First-principles data

crystal  symmetry  case  theory  remark  result  experiment
rock-salt tin monophosphide  Fm3̄m  -  PBE+D3(BJ)  -  density of states within about 0.2 eV of the Fermi level 0.313 states/eV per atom; mean Fermi velocity 14.08 10⁵ m/s  -
WRb₂Cl₆  Fm3̄m  in the unit cell of Cs₂WCl₆  DFT (PBE)  -  density of states within about 0.2 eV of the Fermi level 1.450 states/eV per atom; shear modulus (Hill average) 3.16 GPa; Young's modulus (Hill average) 7.94 GPa; elastic constant C11 9.26 GPa; elastic constant C12 3.48 GPa; elastic constant C44 3.36 GPa  -
Co₃FeB₂  Fmm2  -  DFT (LDA)  -  density of states within about 0.2 eV of the Fermi level 1.116 states/eV per atom; spin polarisation near the Fermi level -49.45 %; largest spin moment on one atom 2.010 μB  -
hcp elemental iron  -  -  DFT (PBEsol)  -  density of states within about 0.2 eV of the Fermi level 1.204 states/eV per atom; mean Fermi velocity 3.755 10⁵ m/s; shear modulus (Hill average) 201.6 GPa; Young's modulus (Hill average) 501.0 GPa; elastic constant C11 596.3 GPa; elastic constant C12 197.2 GPa  Fe (Im-3m): Young's modulus 207 GPa (ingot iron); Fe (α, Im-3m): shear modulus 82 GPa (293 K)
VZn3  Pm-3m  -  DFT (PBE)  -  density of states within about 0.2 eV of the Fermi level 0.473 states/eV per atom; mean Fermi velocity 3.734 10⁵ m/s; shear modulus (Hill average) 74.68 GPa; Young's modulus (Hill average) 186.6 GPa; elastic constant C11 186.3 GPa; elastic constant C12 92.85 GPa  -
inverse perovskite InTi₃C  -  -  revPBE  -  density of states within about 0.2 eV of the Fermi level 0.714 states/eV per atom  -
WNbO₅  I4mm  -  DFT (r2SCAN)  -  density of states within about 0.2 eV of the Fermi level 0.269 states/eV per atom  -
HfNb2CN2  I4mm  on the lattice of HfZr2CN2  DFT (PBE)  -  density of states within about 0.2 eV of the Fermi level 0.344 states/eV per atom; Drude plasma energy (mean over directions) 6.646 eV; Drude plasma energy (in the basal plane) 8.059 eV; Drude plasma energy (along c) 1.623 eV; resistivity times mean free path, ρλ (mean over directions) 8.763 10⁻¹⁶ Ω m²; resistivity times mean free path, ρλ (in the basal plane) 5.987 10⁻¹⁶ Ω m²  -
WS3  Pm-3m  -  DFT (PBE)  -  density of states within about 0.2 eV of the Fermi level 0.651 states/eV per atom; mean Fermi velocity 5.177 10⁵ m/s  -
Al₂Se₂Te  -  two-dimensional (2D) nanosheet  DFT (PBEsol)  -  density of states within about 0.2 eV of the Fermi level 0.211 states/eV per atom  -
WNbTe₄  P6̄m2  -  DFT (PBEsol)  -  density of states within about 0.2 eV of the Fermi level 0.590 states/eV per atom  -
ZrSnSe₂Te₂  -  two-dimensional (2D) nanosheet  DFT (PBE)  doubtful  density of states within about 0.2 eV of the Fermi level 0.203 states/eV per atom  -
ordered Hf₀.₅Zr₀.₅C  P4/mmm  -  DFT (PBE)  -  density of states within about 0.2 eV of the Fermi level 0.141 states/eV per atom; shear modulus (Hill average) 171.0 GPa; Young's modulus (Hill average) 410.6 GPa; elastic constant C11 450.8 GPa; elastic constant C12 130.5 GPa; elastic constant C13 104.0 GPa  -
GaSb  I-4m2  at 1 GPa  DFT (LDA)  -  density of states within about 0.2 eV of the Fermi level 0.390 states/eV per atom; mean Fermi velocity 11.96 10⁵ m/s  -
Ru₄C₃Si  R3  -  DFT (PBEsol)  -  density of states within about 0.2 eV of the Fermi level 0.478 states/eV per atom  -
A15 AlV₃  -  ISPIN = 1  DFT (PBE)  -  density of states within about 0.2 eV of the Fermi level 1.953 states/eV per atom; energy relative to the ferromagnetic start 1.95 meV per V atom  -
GaAuSeTe  P3m1  at p = 2 GPa  BLYP  -  density of states within about 0.2 eV of the Fermi level 0.224 states/eV per atom; mean Fermi velocity 2.811 10⁵ m/s  -
VTa₂Si₆  C222  +3% isotropic strain within the (001) plane  DFT (PBE)  -  density of states within about 0.2 eV of the Fermi level 0.391 states/eV per atom; energy relative to the unstrained cell 28.96 meV/atom; mean in-plane stress, positive in tension 10.31 GPa  -
CrZrN₂  P4/mmm  -  DFT (PBE)  -  density of states within about 0.2 eV of the Fermi level 0.373 states/eV per atom; mean Fermi velocity 5.471 10⁵ m/s; spin polarisation near the Fermi level 28.00 %; largest spin moment on one atom 2.855 μB  -
BiRuFe2O6  R3  at 2.5 GPa  DFT (PBE)  not the ground state  density of states within about 0.2 eV of the Fermi level 0.800 states/eV per atom; spin polarisation near the Fermi level 1.90 %; largest spin moment on one atom 3.839 μB  -
AuAlO2  P3m1  -  r2SCAN+rVV10  doubtful  density of states within about 0.2 eV of the Fermi level 0.370 states/eV per atom  -
HfWS₄  P6̄m2  in the unit cell of WMoS₄  DFT (r2SCAN)  -  density of states within about 0.2 eV of the Fermi level 0.110 states/eV per atom  -
FeB-type titanium monosilicide  Pnma  -1.2% uniaxial strain parallel to [010]  DFT (PBE)  -  density of states within about 0.2 eV of the Fermi level 0.325 states/eV per atom; energy relative to the unstrained cell 1.558 meV/atom; uniaxial stress, positive in tension -2.506 GPa  -
Mo₂Ta₂HfC₅  C2/m  shear strain of +4.5% between the [100] and [010] directions  WC  -  density of states within about 0.2 eV of the Fermi level 0.308 states/eV per atom  -